NiVLaP2 (I-4m2), (100) facet, 3.8 Å film by r2SCAN => ionization potential 3.94 eV
V2BaF12 (P1), 2D form, 2 layers by r²SCAN+D3(BJ) => ionization potential 10.43 eV
Al3In5As8 (Cm), neutral As monovacancy (V_{As}) (site 3 of 8), 32-atom cell by HSE06 => calculated widest gap near the Fermi level 0.321 eV, calculated gap between filled and empty levels 0.000 eV
NbTiHf2Si8 (Pm), neutral Si monovacancy (V_{Si}) (site 4 of 8), 24-atom cell, from the pure elements by OFR2 (remark: doubtful: it includes the strain energy of another functional's geometry) => formation energy 1.08 eV
La2Cu2GeSn (P-6m2) by PET-MAD-S 1.6 (machine-learned potential) => bulk modulus 67 GPa
AlPd2LaMg (P4/nmm), (100) facet, 12.8 Å film by LDA => calculated band gap 0.00 eV
VNb4O12 (P1), Ti substituting for Nb (site 2 of 4), 1 in 8 by PBEsol => substitution energy -0.69 eV
In6GaAlP8 (R3m), neutral In vacancy (site 5 of 6), 48-atom cell, from the pure elements by r2SCAN => formation energy 4.69 eV
ThNiAl (P31m) by r2SCAN => lattice constant a 7.024 Å, lattice constant c 4.073 Å
CaBi2O4 (C2/m), (110) surface, 13.3 Å film by PBEsol => calculated smallest direct gap 1.955 eV
SnHfS4 (Pmc21) by PET-OMAD-S+D3(BJ) (machine-learned potential) => bulk modulus 46 GPa
Ca8Pt5Au (I-4), Sc substituting for Ca (3-fold site), 1 in 16 by PBEsol => density of states within about 0.4 eV of the Fermi level 0.414 states/eV per atom
Be2Mg5ZnS8 (C2) by SOGGA11 => volume 20.3 Å³ per atom
BiLa2Te (I41/amd) by PBEsol (remark: without LO-TO splitting) => highest zone-center phonon frequency 142 cm⁻¹
Rh7Yb4Sb6 (Im-3m) by r2SCAN (remark: doubtful) => density of states within about 0.4 eV of the Fermi level 3.742 states/eV per atom
SnZn2As3 (Cc), (010) facet, 12.2 Å film by HISS => work function 5.64 eV